Simulation summary

With r²SCAN, we obtain for La3Mg7Ir4 [C2/m] a ratio of the second-greatest to the greatest of the three principal plasma energies of 0.91, a share of sunlight that a flat surface absorbs of 39 %, a transmittance of daylight through a film 10 nm thick of 23 %, a plasmonic quality −ε1/ε2 at 633 nm of 0.12, a reflectance at 633 nm of 57 % and a contrast of the reflectance between polarisations at 633 nm of 1 points.
With r²SCAN, we obtain for Hf5CuPb3 [P63/mcm] a ratio of the second-greatest to the greatest of the three principal plasma energies of 0.43, a share of sunlight that a flat surface absorbs of 48 %, a transmittance of daylight through a film 200 nm thick of 0.00 %, a plasmonic quality −ε1/ε2 at 555 nm of 0.00, a reflectance at 555 nm of 49 % and a contrast of the reflectance between polarisations at 555 nm of 2 points.
Calculations on La2InGe2 [P4/mbm] with r²SCAN yield a ratio of the second-greatest to the greatest of the three principal plasma energies of 0.70, a share of sunlight that a flat surface absorbs of 45 %, a transmittance of daylight through a film 200 nm thick of 0.00 %, a plasmonic quality −ε1/ε2 at 555 nm of 0.03, a reflectance at 555 nm of 55 % and a contrast of the reflectance between polarisations at 555 nm of 11 points.
Calculations on TiCu3 [Pmmn] with r²SCAN yield a ratio of the second-greatest to the greatest of the three principal plasma energies of 0.72, a share of sunlight that a flat surface absorbs of 44 %, a transmittance of daylight through a film 10 nm thick of 26 %, a plasmonic quality −ε1/ε2 at 633 nm of 0.00, a reflectance at 633 nm of 53 % and a contrast of the reflectance between polarisations at 633 nm of 9 points.
Calculations on Ti2InC [P63/mmc] with r²SCAN yield a ratio of the second-greatest to the greatest of the three principal plasma energies of 1, a share of sunlight that a flat surface absorbs of 48 %, a transmittance of daylight through a film 10 nm thick of 22 %, a plasmonic quality −ε1/ε2 at 633 nm of 0.00, a reflectance at 633 nm of 52 % and a contrast of the reflectance between polarisations at 633 nm of 6 points.
Calculations on D023-ZrGa3 with r²SCAN yield a ratio of the second-greatest to the greatest of the three principal plasma energies of 1, a share of sunlight that a flat surface absorbs of 40 %, a plasmonic quality −ε1/ε2 at 1550 nm of 0.08, a reflectance at 1550 nm of 70 % and a contrast of the reflectance between polarisations at 1550 nm of 16 points.
Calculations on CdSn2As2 [R-3m] with r2SCAN+rVV10 yield a ratio of the second-greatest to the greatest of the three principal plasma energies of 1, a share of sunlight that a flat surface absorbs of 40 %, a transmittance of daylight through a film 10 nm thick of 11 %, a plasmonic quality −ε1/ε2 at 532 nm of 0.00, a reflectance at 532 nm of 61 % and a contrast of the reflectance between polarisations at 532 nm of 1 points.
Calculations on La2Pd4GaGe3 [P-4m2] with r²SCAN yield a ratio of the second-greatest to the greatest of the three principal plasma energies of 1, a share of sunlight that a flat surface absorbs of 39 %, a transmittance of daylight through a film 10 nm thick of 38 %, a plasmonic quality −ε1/ε2 at 800 nm of 0.69, a reflectance at 800 nm of 66 % and a contrast of the reflectance between polarisations at 800 nm of 10 points.
With r²SCAN, we obtain for Fe6RhGe [P4/mmm] a ratio of the second-greatest to the greatest of the three principal plasma energies of 0.98, a share of sunlight that a flat surface absorbs of 36 %, a transmittance of daylight through a film 10 nm thick of 22 %, a plasmonic quality −ε1/ε2 at 633 nm of 0.33, a reflectance at 633 nm of 63 % and a contrast of the reflectance between polarisations at 633 nm of 1 points.
With r2SCAN+rVV10, we obtain for Rh2SnSb [Pmc21] a ratio of the second-greatest to the greatest of the three principal plasma energies of 0.60, a share of sunlight that a flat surface absorbs of 49 %, a transmittance of daylight through a film 200 nm thick of 0.00 %, a plasmonic quality −ε1/ε2 at 555 nm of 0.00, a reflectance at 555 nm of 52 % and a contrast of the reflectance between polarisations at 555 nm of 16 points.
Calculations on La2Ni5Cu12 [R-3m] with r²SCAN yield a ratio of the second-greatest to the greatest of the three principal plasma energies of 0.89, a share of sunlight that a flat surface absorbs of 35 %, a transmittance of daylight through a film 200 nm thick of 0.00 %, a plasmonic quality −ε1/ε2 at 555 nm of 0.36, a reflectance at 555 nm of 61 % and a contrast of the reflectance between polarisations at 555 nm of 7 points.
Calculations on YCu2Si2 [I4/mmm] with r2SCAN+rVV10 yield a ratio of the second-greatest to the greatest of the three principal plasma energies of 1, a share of sunlight that a flat surface absorbs of 46 %, a transmittance of daylight through a film 10 nm thick of 28 %, a plasmonic quality −ε1/ε2 at 633 nm of 0.00, a reflectance at 633 nm of 53 % and a contrast of the reflectance between polarisations at 633 nm of 1 points.
Calculations on FeNi2B [Pnma] with r²SCAN yield a ratio of the second-greatest to the greatest of the three principal plasma energies of 0.95, a share of sunlight that a flat surface absorbs of 37 %, a transmittance of daylight through a film 10 nm thick of 20 %, a plasmonic quality −ε1/ε2 at 633 nm of 0.13, a reflectance at 633 nm of 60 % and a contrast of the reflectance between polarisations at 633 nm of 3 points.
With r²SCAN, we obtain for YPdZn [Pnma] a ratio of the second-greatest to the greatest of the three principal plasma energies of 0.81, a share of sunlight that a flat surface absorbs of 38 %, a transmittance of daylight through a film 10 nm thick of 33 %, a plasmonic quality −ε1/ε2 at 633 nm of 0.49, a reflectance at 633 nm of 60 % and a contrast of the reflectance between polarisations at 633 nm of 8 points.
With r²SCAN, we obtain for LaPtGa3 [I-4m2] a ratio of the second-greatest to the greatest of the three principal plasma energies of 0.97, a share of sunlight that a flat surface absorbs of 42 %, a transmittance of daylight through a film 10 nm thick of 22 %, a plasmonic quality −ε1/ε2 at 300 nm of 0.03, a reflectance at 300 nm of 45 % and a contrast of the reflectance between polarisations at 300 nm of 2 points.
With r2SCAN+rVV10, we obtain for PtAu2Sn4 [R-3m] a ratio of the second-greatest to the greatest of the three principal plasma energies of 1, a share of sunlight that a flat surface absorbs of 30 %, a transmittance of daylight through a film 10 nm thick of 17 %, a plasmonic quality −ε1/ε2 at 633 nm of 0.35, a reflectance at 633 nm of 64 % and a contrast of the reflectance between polarisations at 633 nm of 10 points.
Calculations on BaPd2Sn [Pnma] with r²SCAN yield a ratio of the second-greatest to the greatest of the three principal plasma energies of 0.89, a share of sunlight that a flat surface absorbs of 50 %, a transmittance of daylight through a film 200 nm thick of 0.00 %, a plasmonic quality −ε1/ε2 at 555 nm of 0.03, a reflectance at 555 nm of 51 % and a contrast of the reflectance between polarisations at 555 nm of 9 points.